α-Al2O3(1-102) (hydroxylated, terminal OH 4.1/nm², bridging OH 4.1/nm²), ordered monolayer of the aminosilane C8H21NSi (O-H* + R-SiMe2(NMe2) → O-SiMe2R* + HNMe2, R = butyl), 2.05 molecules/nm², 1 per cell by rev-vdW-DF2 (remark: this kind of calculation missed its lab check) -> film thickness from the topmost atom of the uncoated substrate to the topmost atom of the monolayer, ignoring hydrogen 4.0 Å
tetragonal MgF2 [P42/mnm], rutile type, shear system (110)[001], other stress components held at zero by RPBE (remark: the same calculation in r2SCAN missed its lab check) -> theoretical shear strength at the first true-stress peak 8.68 GPa
amorphous GeSe2, one triplet O2 molecule, at one cell's lowest site, centred 3.42 Å from the nearest atom of the undisturbed glass, closest contact O to Se 3.30 Å by r2SCAN+rVV10 (remark: not checked against measurements; a learned potential made the glass; the search can miss sites where the gas takes an electron or reacts) -> E(host + dissolved gas) − E(host) − E(free gas) -0.26 eV, ZPE term in the dissolution energy 0.02 eV
pristine Ru(0001), band of the rock of CH3 bonded to N (the highest in wavenumber of 3 such; one mode per cell) at the reacting site before the step NMe2* → NMe* + CH3* (earlier: NMe2 is adsorbed alone), cell area 1.0 nm² by r2SCAN+rVV10 (remark: such values missed their lab check in r2SCAN+rVV10) -> wave number (harmonic) 1207 1/cm, harmonic freq. (deuterated, H → D) 1057 1/cm